DFT results

Within r²SCAN on HSE06 geometries, a complex of Ga-site Mn and Ga-site Ca in wurtzite GaN (P6₃mc) (charge -1, spin 2, about Cs symmetry, nucleus: Ga with 4 N at 1.91 to 1.97 Å, 3.22 Å from the atom with the most spin, mean of 2 alike) (remark: the isotropic part lacks core polarization; in a test radical the isotropic part was over 25% off the all-electron value) is found to have an isotropic ⁶⁹Ga hyperfine coupling a of 30.4 MHz and an axial ⁶⁹Ga hyperfine coupling b (A∥ = a + 2b) of 1.75 MHz.